DFT results

| Crystal | Symmetry | System | Method | Remark | Photon energy at α = 1 × 10⁴ cm⁻¹ [eV] |
|---|---|---|---|---|---|
| AgAlP2Se6 | P-31c | gap: G0W0, wavelength: 475, thickness: 500 | r2SCAN+rVV10 with independent particles and G0W0's gap, where absorption reaches 1 per μm | by direct transitions alone, 0.55 eV above the indirect gap | 2.81 |
| SrHgO2 | C2/c | gap: HSE06, wavelength: 589, thickness: 500 | r2SCAN with independent particles and HSE06's gap, where absorption reaches 1 per μm | by direct transitions alone, 0.56 eV above the indirect gap | 4.60 |
| Cs2InAsCl6 | Fm-3m | gap: own, wavelength: 589, thickness: 500 | r2SCAN+rVV10 with independent particles and r2SCAN+rVV10's gap, where absorption reaches 1 per μm | - | 0.36 |
| Li2MgSnSe4 | Pc | gap: HSE06, wavelength: 589, thickness: 500 | r2SCAN+rVV10 with independent particles and HSE06's gap, where absorption reaches 1 per μm | - | 2.91 |
| zinc hexafluorostannate | R-3 | gap: HSE06, wavelength: 589, thickness: 500 | r2SCAN with independent particles and HSE06's gap, where absorption reaches 1 per μm | - | 7.02 |